[r2SCAN] (110) AuPdSc2 surface (P4/mmm), 9.4 Å film: surface energy per unit area = 1.3 J m⁻²
[LDA] FeAl5 (Pmma), (001) surface, 6.9 Å film (remark: doubtful: it includes the strain energy of another functional's geometry): surface energy per unit area = 1.4 J m⁻²
[BEEF-vdW] ScPd2Cu (I4/mmm), (100) surface, 8.0 Å film (remark: doubtful: it includes the strain energy of another functional's geometry): surface energy per unit area = 1.5 J m⁻²
[HSE06] Ca2AgAuAs2 (P-6m2), (11-20) surface, 4.4 Å film (remark: doubtful: it includes the strain energy of another functional's geometry): surface energy per unit area = 0.8 J m⁻²
[HSE06] (110) CuRh4Zr5 surface (P4/mmm), 9.3 Å film (remark: doubtful: it includes the strain energy of another functional's geometry): surface energy per unit area = 1.5 J m⁻²
[HSE06] Ga2AlN2As (Imm2), (100) surface, 3.4 Å film (remark: doubtful: it includes the strain energy of another functional's geometry): surface energy per unit area = 0.6 J m⁻²
[HSE06] (010) ordered Al0.8Ga0.2P0.6As0.4 surface (Cm), 5.9 Å film: surface energy per unit area = 0.9 J m⁻²
[PET-OMat-S (machine-learned potential)] ZrTiC2 (R-3m), (11-20) surface, 4.8 Å film: surface energy per unit area = 3.2 J m⁻²
[PBEsol] (001) SnY5S4 surface (I4/m), 11.2 Å film: surface energy per unit area = 0.6 J m⁻²
[PET-OMat-S (machine-learned potential)] (010) AlCoNb surface (Pnma), 5.8 Å film: surface energy per unit area = 2.0 J m⁻²
[PBEsol] (11-20) Ga2PdPtZr2 surface (P-6m2), 8.9 Å film: surface energy per unit area = 2.0 J m⁻²
[HSE06] (11-20) CoW surface (R-3m), 8.0 Å film (remark: doubtful: it includes the strain energy of another functional's geometry): surface energy per unit area = 2.9 J m⁻²
[PBEsol] (11-20) NbZnF6 surface (P312), 7.5 Å film: surface energy per unit area = 0.7 J m⁻²
[r²SCAN+D4] BeCu2I4 (I-42m), (101) surface, 10.5 Å film: surface energy per unit area = 0.2 J m⁻²
[HSE06] (110) lithium metagallate surface (I-42d), 9.5 Å film: surface energy per unit area = 1.3 J m⁻²
[PET-OMat-S (machine-learned potential)] (11-20) ordered Ba0.5Ca0.5Ni2Ge surface (P-6m2), 10.2 Å film: surface energy per unit area = 1.0 J m⁻²
[LDA] K2CdSiTe4 (I-42m), (100) surface, 4.2 Å film (remark: doubtful: it includes the strain energy of another functional's geometry): surface energy per unit area = 0.3 J m⁻²
[SevenNet-l3i5 (machine-learned potential)] (001) ordered W0.2Mo0.8Ge2 surface (Fmmm), 11.7 Å film: surface energy per unit area = 1.2 J m⁻²
[rSCAN] (001) TiSi2-type Al2Ru surface, 11.0 Å film (remark: doubtful: it includes the strain energy of another functional's geometry): surface energy per unit area = 2.0 J m⁻²
[r2SCAN] (11-20) ordered Mg0.5Cd0.5Te surface (R3m), 4.6 Å film: surface energy per unit area = 0.3 J m⁻²
[PBEsol] TiNb2Ge6 (C222), (001) surface, 6.8 Å film: surface energy per unit area = 2.1 J m⁻²
[optPBE-vdW] (010) Bi2Ba2O2Te3 surface (C2/m), 6.5 Å film (remark: doubtful: it includes the strain energy of another functional's geometry): surface energy per unit area = 0.7 J m⁻²
[MACE-MPA-0 (machine-learned potential)] (010) Pt5Mo surface (Cmmm), 5.9 Å film: surface energy per unit area = 1.5 J m⁻²
[r²SCAN+D3(BJ)] (001) alpha-AlLiSi2O6 surface, 4.9 Å film: surface energy per unit area = 1.8 J m⁻²
[LDA] (101) Mg2Ba3 surface (P4/mmm), 8.4 Å film (remark: doubtful: it includes the strain energy of another functional's geometry): surface energy per unit area = 0.7 J m⁻²
[rMS-RPBEl] Mg5Zr4 (I4/mmm), (110) surface, 13.9 Å film (remark: doubtful: it includes the strain energy of another functional's geometry): surface energy per unit area = 1.8 J m⁻²
[r2SCAN] (100) Ni2Co3O8 surface (C2/m), 4.4 Å film: surface energy per unit area = 0.9 J m⁻²
[PET-MAD-S 1.6 (machine-learned potential)] (11-20) Al2InPSb2 surface (P3m1), 6.4 Å film: surface energy per unit area = 0.6 J m⁻²
[PBEsol] (010) ordered In0.6Ga0.4P0.2As0.8 surface (Cm), 4.2 Å film: surface energy per unit area = 0.5 J m⁻²
[vdW-DF3-opt1] (110) CoMo4Nb5 surface (P4/mmm), 4.5 Å film (remark: doubtful: it includes the strain energy of another functional's geometry): surface energy per unit area = 2.7 J m⁻²
[LDA] Au3Sb2 (Ibam), (010) surface, 11.3 Å film (remark: doubtful: it includes the strain energy of another functional's geometry): surface energy per unit area = 0.8 J m⁻²
[PBEsol] (010) SnIn2Au3 surface (P21/m), 7.7 Å film: surface energy per unit area = 0.7 J m⁻²